tetragonal HfTa [I4₁/amd, tetragonal] | r²SCAN | density of states within about 0.4 eV of the Fermi energy: 1.497 states/eV per atom
WV3O8 [Pmmm] | GGA-PBE | density of states within about 0.4 eV of the Fermi energy: 0.511 states/eV per atom | spin polarisation in the vicinity of the Fermi level: 72.10 %
monoclinic Li₂Pd₂PtSN₈ [C2/m, monoclinic], strained +2.25% in shear between [010] and [001] | r²SCAN | density of states within about 0.4 eV of the Fermi energy: 0.545 states/eV per atom
tetragonal ordered WGe₀.₅Si₀.₅O₄ [I4̄, tetragonal] | AM05 | density of states within about 0.4 eV of the Fermi energy: 0.410 states/eV per atom
CsFe2SiAs [I4mm], no spin | GGA-PBE | density of states within about 0.4 eV of the Fermi energy: 1.017 states/eV per atom
magnetite (Fe3O4) [Fd-3m] | PW91 | density of states within about 0.4 eV of the Fermi energy: 0.543 states/eV per atom | spin polarisation in the vicinity of the Fermi level: -58.35 % | largest single-site spin moment (m_max): 3.445 μB [experiment: ordered moment = 3.7 μB (powder, for Fe, 298 K, B (octahedral) site, room temperature uncertain)]
ZrTi3S8 [C222], -1.5% biaxial strain in the (001) plane | LDA | density of states within about 0.4 eV of the Fermi energy: 0.269 states/eV per atom
trigonal As₃Ga₃N₄Sb₂ [P3m1, trigonal], at a pressure of 3 GPa | r2SCAN+rVV10 | density of states within about 0.4 eV of the Fermi energy: 0.319 states/eV per atom
orthorhombic NbCoAl [Amm2, orthorhombic], [010] axis strained uniaxially by +0.5% | GGA-PBEsol | density of states within about 0.4 eV of the Fermi energy: 0.946 states/eV per atom | energy relative to the unstrained structure: 0.278 meV atom⁻¹ | applied uniaxial stress (σ > 0 for tension): 1.501 GPa
hexagonal W₃VS₄Se₄ [P6̄m2, hexagonal] | GGA-PBEsol | density of states within about 0.4 eV of the Fermi energy: 0.227 states/eV per atom | spin polarisation in the vicinity of the Fermi level: -17.51 % | largest single-site spin moment (m_max): 0.475 μB
trigonal Bi₂Se [P3̄m1, trigonal], +1% isotropic strain within the (0001) plane | rVV10 | density of states within about 0.4 eV of the Fermi energy: 0.600 states/eV per atom | average in-plane stress (tensile positive): 0.571 GPa
tetragonal ordered PTa₀.₅Nb₀.₅O₄ [I4̄m2, tetragonal] | GGA-PBE | density of states within about 0.4 eV of the Fermi energy: 0.616 states/eV per atom
orthorhombic MoCoSi [Amm2, orthorhombic], [001] axis strained uniaxially by +1.5% | GGA-PBEsol | density of states within about 0.4 eV of the Fermi energy: 0.687 states/eV per atom | energy relative to the unstrained structure: 3.015 meV atom⁻¹ | applied uniaxial stress (σ > 0 for tension): 5.410 GPa
hexagonal ReSeO₆ [P6/mmm, hexagonal] | r2SCAN+rVV10 (remark: doubtful) | density of states within about 0.4 eV of the Fermi energy: 0.191 states/eV per atom
monoclinic ordered Hf₀.₅Zr₀.₅NbO₄ [P2, monoclinic], fixed HfZrTi₂O₈ cell | GGA-PBEsol (remark: doubtful) | density of states within about 0.4 eV of the Fermi energy: 0.508 states/eV per atom
monoclinic ordered Hf₀.₁₂₅Ti₀.₈₇₅N [P2/m, monoclinic], -0.5% isotropic strain within the (100) plane | LDA | density of states within about 0.4 eV of the Fermi energy: 0.380 states/eV per atom | energy relative to the unstrained structure: 0.997 meV atom⁻¹ | average in-plane stress (tensile positive): -3.341 GPa
orthorhombic AuCuAl₄ [Cccm, orthorhombic], [100] axis strained uniaxially by -2.4% | GGA-PBEsol | density of states within about 0.4 eV of the Fermi energy: 0.337 states/eV per atom | energy relative to the unstrained structure: 5.145 meV atom⁻¹ | applied uniaxial stress (σ > 0 for tension): -4.981 GPa
Ba3Cr2O8 [R-3m] | LDA (remark: doubtful) | density of states within about 0.4 eV of the Fermi energy: 0.413 states/eV per atom | spin polarisation in the vicinity of the Fermi level: 92.71 %
L10 MnNi, at a pressure of 3 GPa | GGA-PBEsol (remark: doubtful: the run may have ended in a false, metastable or unconverged electronic or spin state) | density of states within about 0.4 eV of the Fermi energy: 0.932 states/eV per atom | largest single-site spin moment (m_max): 2.831 μB
orthorhombic Co₂Ge [Pnma, orthorhombic] | vdW-DF-cx | density of states within about 0.4 eV of the Fermi energy: 1.061 states/eV per atom | spin polarisation in the vicinity of the Fermi level: -14.18 % | largest single-site spin moment (m_max): 0.475 μB
tetragonal VNbO₄ [P4̄2₁m, tetragonal], -0.8% isotropic strain within the (110) plane | GGA-PBEsol | density of states within about 0.4 eV of the Fermi energy: 0.375 states/eV per atom | spin polarisation in the vicinity of the Fermi level: 69.96 % | largest single-site spin moment (m_max): 1.599 μB | energy relative to the unstrained structure: 2.736 meV atom⁻¹ | average in-plane stress (tensile positive): -4.801 GPa
hexagonal ScB₅N₆ [P6̄m2, hexagonal] | PBE+D3(BJ) | density of states within about 0.4 eV of the Fermi energy: 0.123 states/eV per atom
TaWMo2S8 [Imm2], +3.6% biaxial strain in the (010) plane | optB88-vdW | density of states within about 0.4 eV of the Fermi energy: 0.212 states/eV per atom
orthorhombic SbB₇N₈ [Amm2, orthorhombic] | rev-vdW-DF2 (remark: doubtful) | density of states within about 0.4 eV of the Fermi energy: 0.186 states/eV per atom
orthorhombic TiMo₂ReS₈ [Pmm2, orthorhombic], +1% isotropic strain within the (010) plane | GFN1-xTB (tight binding) | density of states within about 0.4 eV of the Fermi energy: 0.578 states/eV per atom
hexagonal TiMoCo₄ [P6̄m2, hexagonal] | GGA-PBE | density of states within about 0.4 eV of the Fermi energy: 1.535 states/eV per atom | spin polarisation in the vicinity of the Fermi level: -6.47 % | largest single-site spin moment (m_max): 1.022 μB
tetragonal In₅GaBi₆ [P4̄m2, tetragonal] | GGA-PBEsol (remark: doubtful) | density of states within about 0.4 eV of the Fermi energy: 0.272 states/eV per atom
hexagonal ZrWN₂ [P6̄, hexagonal] | MS2 | density of states within about 0.4 eV of the Fermi energy: 0.158 states/eV per atom
hexagonal HfPt₆Si₆ [P6/mmm, hexagonal], at a pressure of 10 GPa | GGA-PBEsol (remark: doubtful) | density of states within about 0.4 eV of the Fermi energy: 0.434 states/eV per atom
hexagonal Ni₂AgIn [P6̄m2, hexagonal], +3% isotropic strain within the (0001) plane | r²SCAN | density of states within about 0.4 eV of the Fermi energy: 0.688 states/eV per atom
Pt2Pd2GeSi [Cm] | rev-vdW-DF2 | density of states within about 0.4 eV of the Fermi energy: 0.329 states/eV per atom
trigonal KBa₂Nb₃O₉ [P3̄m1, trigonal] | MS2 | density of states within about 0.4 eV of the Fermi energy: 0.201 states/eV per atom